Computed values

Q: What does r2SCAN+rVV10 give for a wurtzite-type ZnO(0001) capacitor with O-terminated RuO₂(101) electrodes at zero bias (8 cation planes thick, rutile RuO2 strained to fit the film, abrupt single-domain model) (remark: not checked against measurements)?
A: The strain normal to the interface at the film's mid-thickness, taking bulk with the same in-plane lattice as zero is -0.5 % and the average out-of-plane polar displacement of cations relative to anions in the bulk is 0.63 Å.

Q: What does r2SCAN meta-GGA give for rhombohedral GeTe [R3m, #160] (polar rhombohedral structure, in tension along [0001], other stresses relaxed)?
A: The d_min(Ge–Te) at peak stress (neighbor pairs of the unstrained lattice) is 2.79 Å and the largest separation of initially neighbouring germanium and tellurium atoms at the highest stress reached is 3.54 Å.

Q: What does ωB97M-V/C-PCM//B3LYP-D4 give for bond-breaking attack by aqueous HF, with HCl present, on the Si–O bond of the low-k SiOCH model cluster Si(CH₃)(OH)₂–OSiH₃ (3 further explicit waters, etchant at 1 mol/L, its parts already together, associative path) (remark: this method missed its lab check)?
A: The Gibbs free energy barrier at 25 °C (largest rise from the reactants or any preceding minimum) is 59.8 kJ/mol and the lg(k/s⁻¹) per bond from Eyring theory at 25 °C and c(preassociated etchant) = 1 mol/L is 2.3.

Q: What does RPBE give for interstitial O at the coincidence interface of Pnma NiSi(010) with Ta-terminated WC-type TaN(0001) (one solute atom per 1.42 nm², matched at 5:19 surface cells, rotated by 7.4°, TaN strained by 3.5% and -3%) (remark: the same calculation in r2SCAN missed its lab check; an idealized interface, with no sites tried inside the TaN; the conductor would break within itself first)?
A: The Rice-Wang ΔW_sep per solute, solute retained on the cleaved TaN surface (< 0 embrittling) is -2.46 eV.

Task: estimate the HSE06 hybrid DFT result for La-doped polar orthorhombic ZrO₂ (Pca2₁) with La on 6.25% of cation sites, compensating vacancies on 1.56% of O sites, and the dopants filling adjacent cation planes normal to b in turn (stress-free, Zr30La2O63 cell, single domain, axis 1 the long one and 3 along the polarization as counted from fluorite) (remark: not checked against measurements).
Answer: elastic stiffness constant C44 83 GPa, elastic stiffness constant C55 67 GPa and elastic stiffness constant C66 103 GPa

Task: estimate the HSE06 on r2SCAN+rVV10 geometries result for vacancy-compensated Ca-doped Pca2₁ HfO₂, Ca on 3.12% of cation sites and vacancies on 1.56% of O sites ((111) film at -1% biaxial strain, one quasi-random Hf31CaO63 cell) (remark: not checked against measurements).
Answer: calculated E_gap (counting any defect levels) 5.23 eV

Q: What does r2SCAN+rVV10 give for the reaction HfCl4 → HfCl3* + Cl* at a full inhibitor layer of 2,2,6,6-tetramethyl-3,5-heptanedione (enol) (bound by Hthd → C11H19O2* + ½ H2; 1.3 per nm²), less one molecule per cell, on clean W(110) (1.48 nm² cell)?
A: The r‡(Hf–Cl) for the reacting atoms is 3.10 Å and the r‡(Cl–W) for the reacting atoms is 2.74 Å.

Task: estimate the r2SCAN meta-GGA result for an O atom (bonded to 2 In and 2 Zn; 3.37 Å from the defect) at an O vacancy (charge 0; the missing O was bonded to 2 In and 2 Zn; nearest metals In at 1.5 Å, Zn at 1.9 Å, In at 2.6 Å, Zn at 3.0 Å and Zn at 3.0 Å) in amorphous In-Zn-O with In:Zn = 1:2 (remark: not checked against measurements; a learned potential made the glass; with the core hole its sign may differ).
Answer: initial-state chemical shift of the O 1s binding energy from its mean in the defect-free film 0.37 eV and initial-state O 1s core-level binding energy shift relative to the same atom in the defect-free structure 0.24 eV

Task: estimate the optB88-vdW//rev-vdW-DF2 result for an adlayer of RuCp on Al-terminated RuAl(100) (1.61 nm² cell) (remark: not checked against measurements; the program warned about an electronic state).
Answer: average formation energy per adsorbate at a coverage of 4.3 nm⁻², relative to bulk Ru and gas-phase CH₄ and H₂ 5.30 eV

Q: What does HSE06 on r2SCAN geometries give for a Zn atom (bonded to 4 O; 2.77 Å from the defect) at interstitial H (charge +1; as a hydroxyl; nearest metals Ga at 2.4 Å, Zn at 2.5 Å, Zn at 2.6 Å, Zn at 2.8 Å and Ga at 2.9 Å) in In-Ga-Zn oxide (amorphous, 1:1:2 metal atomic ratio) (remark: such values missed their lab check; a learned potential made the glass)?
A: The ⁶⁷Zn NMR quadrupolar coupling parameter C_Q is 11.7 MHz.

Task: estimate the PBEsol on r2SCAN+rVV10 geometries result for a t-HfO₂ (101) slab in vacuum (P42/nmc, 2 cation layers) (indexed on a 3.6 × 3.6 × 5.2 Å cell, with 4 H2O taken up on each face per 45 Å² cell) (remark: not checked against measurements).
Answer: E(parent bulk) − E(monoclinic P21/c bulk) 134.8 meV per cation

Task: estimate the ωB97M-V//ωB97X-D3(BJ) result for the gas-phase dissociation SiMe2(SiMe3)⁺ → SiMe2 + SiMe3⁺ (remark: not checked against measurements).
Answer: energy change on dissociation at 0 K 2.37 eV

Q: What does r2SCAN-D4//ωB97X-D3(BJ) give for the gas-phase ion-pair formation e⁻ + Si(NMe2)3(OH) → Si(NMe2)2(OH)⁺ + NMe2⁻ + e⁻ (remark: not checked against measurements)?
A: The thermochemical threshold at 0 K is 9.00 eV.

Task: estimate the detailed balance with unit sticking on optB88-vdW//rev-vdW-DF2 result for CH₃CCH adsorbate on IrSi(011) with Si termination, indexed with axes b < a < c (remark: the same calculation in rev-vdW-DF2 missed its lab check on binding energies).
Answer: log10 k_des (s⁻¹) at 200 °C -2.4, log10 k_des (s⁻¹) at 300 °C 1.1 and log10 k_des (s⁻¹) at 400 °C 3.6

Q: What does RPBE//rev-vdW-DF2 give for the dissociation step O₂(a) → 2 O(a) on Ir(111) bearing an adlayer of 1.2 EtCp per square nanometre (1.61 nm² cell) (remark: any barrier to entering the layer is left out)?
A: The ETS relative to the gas-phase reactant is -0.70 eV.

Q: What does DD-r2SCAN give for Pt_Si in 4H-SiC (on the hexagonal site of Si, net spin 1 μB at charge +1 and 2 μB at charge 0) (remark: the spin is unsure; from an extrapolated curve; such barriers missed their lab check, and real ones can be far lower)?
A: The classical hole-capture energy barrier from the crossing of the configuration-coordinate curves, initial charge 0 is 0.91 eV.

Task: estimate the r2SCAN on r2SCAN+rVV10 geometries result for a surface F atom (bonded to Al; 0.3 Å above the adsorbate-free surface's top heavy atom) beside intact adsorbed NH3 on amorphous Al2O3 with 7.2 F per nm² (coverage 0.90 per nm²) (remark: one small patch, and a learned potential made the glass; the surface is metastable, as it has a lower form; a bond of the surface opens).
Answer: ground-state Bader charge of F -0.86 e and q_Bader(F) with the core hole (hole charge included) 0.00 e

Task: estimate the transition-state theory on ωB97M-V//r2SCAN+rVV10 result for the reaction O-H* + HfI4 → O-HfI3* + HI on hydroxylated ZrO₂(1̄11) in the monoclinic phase, with 4.5 bridging OH/nm² (1.33 nm² cell, gas at 10 Pa) (remark: r2SCAN+rVV10 missed its lab check on sticking probabilities; a lower path may exist; includes a rearrangement of the surface; other bonds change too).
Answer: common logarithm of the net per-site reaction rate in s⁻¹ at 150 °C, competition from other reactions ignored -3.6, common logarithm of the net per-site reaction rate in s⁻¹ at 250 °C, competition from other reactions ignored 0.0, common logarithm of the net per-site reaction rate in s⁻¹ at 350 °C, competition from other reactions ignored 2.5 and common logarithm of the net per-site reaction rate in s⁻¹ at 450 °C, competition from other reactions ignored 3.7

Task: estimate the HSE06-D3(BJ)//r2SCAN+rVV10 result for the reaction FC6H4NH2 → C6H5FN* + H* (by N-H scission, opening one of the surface's Si-N bonds) on a-Si₃N₄ slab terminated by NH₂ (4.3 nm⁻²) and NH (4.3 nm⁻²) (1.16 nm² cell) (remark: r2SCAN+rVV10 missed its lab check on barriers; a lower path may exist; its edge-sharing tetrahedra may be unusually reactive; one patch of a glass that a learned potential made; the adsorbed and transition states count from slightly different forms of the surface; the slab has a lower form).
Answer: reaction barrier from the adsorbed state 1.58 eV

Task: estimate the harmonic transition-state theory on optB88-vdW//rev-vdW-DF2 result for the elementary step Mo(NH₃)(CO)* → Mo(CO)* + NH₃* on the Mo/N termination of β-Mo₂N(001) (remark: the same calculation in rev-vdW-DF2 missed its lab check on barriers; the program warned about an electronic state).
Answer: log10(k_rev/s⁻¹) at 300 °C, per site at unit coverages 4.5

Task: estimate the r2SCAN ΔSCF on r2SCAN+rVV10 geometries result for a C atom (bonded to 3 H and C; one of 2 alike) of intact adsorbed iPrOH on clean Co(0001) (coverage 1.19 per nm²) (remark: not checked against measurements).
Answer: initial-state part of the C 1s shift (relative to C bonded to 3 H and C in gaseous iPrOH, after adding the adsorbate-free surface's work function) 1.27 eV

Q: What does r2SCAN+rVV10 give for a full inhibitor layer of N,N-dimethylaniline (bound by PhNMe2 → C8H10N* + ½ H2) on clean Mo(110) (1.54 nm² cell, 2.0 molecules per nm²)?
A: The maximum pinhole diameter after loss of the most weakly bound molecule is 5.2 Å, the fractional surface coverage by the molecules' van der Waals spheres is 0.91, the maximum pinhole diameter is 1.5 Å and the mean thickness of the molecular layer, from the surface to each molecule's top atom is 4.3 Å.

Q: What does r2SCAN meta-GGA give for Cu at the coincidence interface of Rh(111) with Al-terminated α-Al2O3(0001) (most stable site, one solute atom per 0.75 nm², matched at 3:1 surface cells, rotated by 30°, Al2O3 strained by -2.2% and -2.2%) (remark: an idealized interface, with no sites tried inside the Al2O3; the host has moments that may be an artifact)?
A: The minimum Cu-O distance from the solute is 2.49 Å, the minimum Cu-Al distance from the solute is 2.53 Å, the minimum Cu-Rh distance from the solute is 2.60 Å, the Bader charge on the Cu solute atom is 0.18 e and the volume of the Voronoi polyhedron around the Cu solute is 13.5 Å^3.

Task: estimate the r2SCAN+rVV10 result for vacancy-compensated Sr-doped Pca2₁ ZrO₂, Sr on 3.12% of cation sites and vacancies on 1.56% of O sites ((001) film at +1% biaxial strain, one quasi-random Zr31SrO63 cell).
Answer: density ρ 5.880 g/cm^3 and effective polar phonon frequency 290 cm^-1